DFT results

We ran HSE06 on Ti₄WTa₅ (space group P4/mmm) (at 3 GPa) and found that its volume is 17.1 A^3/atom. We ran rSCAN on Al₂In₄N₃As₃ (space group P3m1) (remark: doubtful: it includes the strain energy of another functional's geometry) and found that its heat of formation is -0.12 eV per atom.